Computed values

A surface O atom (bonded to 2 H and Zn; donating an H bond to O; 0.6 Å above the adsorbate-free surface's top heavy atom) beside reacted TaCl5 (split into Cl4Ta (on O and Zn) and Cl (on Zn)) on hydroxylated w-ZnO(0001) with a bridging OH coverage of 5.6 nm⁻² (adsorbed at an areal density of 0.92/nm²) was studied in r2SCAN ΔSCF on r2SCAN+rVV10 geometries (remark: its lab check passed, but had no case like this; the slab has an unscreened polarization field; other products may be lower), where its final-state contribution to the O 1s core-level shift relative to the substrate peak equals 1.98 eV.